Computed values

## La5Mn3N8 (Pmmm)
DFT-r2SCAN results
modulus of elasticity in shear: 86 GPa
Young's modulus of elasticity: 216 GPa

## Ni3Mo2WSi3 (Pnma)
DFT-r2SCAN results
modulus of elasticity in shear: 105.4 GPa
Young's modulus of elasticity: 278 GPa

## double perovskite IrZnNd2O6
DFT-r2SCAN results
modulus of elasticity in shear: 54 GPa
Young's modulus of elasticity: 148 GPa

## Sc3Be2O2N3 (Cmc21)
DFT-r2SCAN results
modulus of elasticity in shear: 133 GPa
Young's modulus of elasticity: 327 GPa

## GaBe2Ni4Mn (P4/mmm)
DFT-r2SCAN results
modulus of elasticity in shear: 104 GPa
Young's modulus of elasticity: 260 GPa

## Ru3O6H (Pmn21)
DFT-r2SCAN results
modulus of elasticity in shear: 99 GPa
Young's modulus of elasticity: 259 GPa

## Zn3Hf (Cmcm)
DFT-r2SCAN results
modulus of elasticity in shear: 41 GPa
Young's modulus of elasticity: 109 GPa

## NiMn3Y2 (R-3m)
DFT-r2SCAN results
modulus of elasticity in shear: 37 GPa
Young's modulus of elasticity: 93 GPa

## dimolybdenum pentoxide (Mo2O5) (C2/c)
r2SCAN+U results
modulus of elasticity in shear: 38 GPa
Young's modulus of elasticity: 93 GPa

## Cr9Cd3TeS15 (P1)
DFT-r2SCAN results
modulus of elasticity in shear: 31 GPa
Young's modulus of elasticity: 82 GPa

## Mo2AlFeNa2O10 (P-1)
r2SCAN+U results
modulus of elasticity in shear: 62 GPa
Young's modulus of elasticity: 157 GPa

## AlFe3O6 (R3)
DFT-r2SCAN results
modulus of elasticity in shear: 100 GPa
Young's modulus of elasticity: 261 GPa

## MnFeIn2O6 (Ibca)
r2SCAN+U results
modulus of elasticity in shear: 70 GPa
Young's modulus of elasticity: 185 GPa

## beta-Cu2BaS2
DFT-r2SCAN results
modulus of elasticity in shear: 32 GPa
Young's modulus of elasticity: 84 GPa

## NbAgN2 (R-3m)
DFT-r2SCAN results
modulus of elasticity in shear: 57 GPa
Young's modulus of elasticity: 156 GPa

## AlPO4 (I-42m)
DFT-r2SCAN results
modulus of elasticity in shear: 29 GPa
Young's modulus of elasticity: 72 GPa
measured: AlPO4 (α-quartz type, P3121): shear modulus 33.02 GPa (298 K, Hill average from single-crystal constants, ultrasonic pulse)

## Mo2Y2O7 (Fd-3m)
DFT-r2SCAN results
modulus of elasticity in shear: 87 GPa
Young's modulus of elasticity: 227 GPa

## GaScO2 (R-3m)
DFT-r2SCAN results
modulus of elasticity in shear: 75 GPa
Young's modulus of elasticity: 188 GPa

## OsMnB2 (P-6m2)
DFT-r2SCAN results
modulus of elasticity in shear: 169 GPa
Young's modulus of elasticity: 404 GPa

## PtGaSi (P4/nmm)
DFT-r2SCAN results
modulus of elasticity in shear: 20.5 GPa
Young's modulus of elasticity: 58.7 GPa

## NiBe2 (P-3m1)
DFT-r2SCAN results
modulus of elasticity in shear: 122 GPa
Young's modulus of elasticity: 297 GPa

## Sn3O4 (P21/c)
r2SCAN+rVV10 results
modulus of elasticity in shear: 35 GPa
Young's modulus of elasticity: 81 GPa

## MnFe5 (F-43m)
DFT-r2SCAN results
modulus of elasticity in shear: 86 GPa
Young's modulus of elasticity: 224 GPa

## BeMgH4 (I41/a)
DFT-r2SCAN results
modulus of elasticity in shear: 33 GPa
Young's modulus of elasticity: 83 GPa